Within DFT-r2SCAN, Rb2CoNiF6 (space group P4/mmm) is found to have a net spin moment of 0.00 μB per atom.
Within DFT-PBE, Lu2Ru2GeSi (space group Pmn21) is found to have a ρ of 10.18 g/cc, an average nearest-neighbour interatomic distance of 2.619 Å, a lattice parameter a of 4.277 Å, a b lattice parameter of 6.893 Å and an average Lu-site bond length (16 nearest neighbors) of 3.175 Å.
Within DFT (LDA), copper(II) chloride (space group P-3m1) is found to have a net spin moment of 0.32 μB per atom.
chromium disulfide (space group Fd-3m) (spins alternating (001) planes) was studied in DFT (LDA), where its DOS near E_F (about ±0.4 eV) equals 0.716 states/eV per atom and its maximum site-projected spin moment equals 2.235 Bohr magnetons.
Pb2BiTaO6 (space group Amm2) was studied in DFT-r2SCAN, where its lattice parameter a equals 8.053 Å, its b lattice parameter equals 6.396 Å, its unit-cell parameter c equals 6.548 Å, its ρ equals 8.865 g/cc, its average nearest-neighbour interatomic distance equals 2.067 Å and its minimum distance from Bi to its nearest neighbors equals 2.262 Å.
LaGe2TaO8 (space group I-4m2) was studied in DFT-PBEsol (remark: doubtful), where its hole effective mass (harmonic mean over directions) equals 0.834 m₀.
Within revPBE, Cs2PdC2 (space group P-3m1) is found to have a calculated band gap of 1.79 eV.
YScAl2N4 (space group Pmm2) (-4.5% uniaxial strain along [100], other dimensions held) was studied in DFT-PBEsol, where its average electron effective mass equals 0.32 m₀.
Ba3Y2S6 (space group I4/mmm) (+2.25% shear strain between [100] and [001]) was studied in DFT-PBEsol, where its strain energy equals 0.261 meV per atom and its shear stress equals 0.166 GPa.
Within DFT-PBEsol, SrSnBi2 (space group I4/mmm) (+1.6% uniaxial strain along [110]) is found to have a lattice parameter a of 4.875 Å, a unit-cell parameter c of 20.42 Å, a ρ of 8.544 g/cc, an average nearest-neighbour interatomic distance of 3.426 Å, a minimum distance from Bi to its nearest neighbors of 3.423 Å and a maximum distance from Bi to its first-shell neighbors of 3.605 Å.
BAl3Sb4 (space group Pmm2) was studied in PET-OMAD-S (machine-learned potential), where its mean atomic volume equals 25.9 A^3/atom.
Y3In5N8 (space group Cmm2) (-1.2% biaxial strain in the (001) plane) was studied in DFT (LDA), where its mean atomic volume equals 12.7 A^3/atom.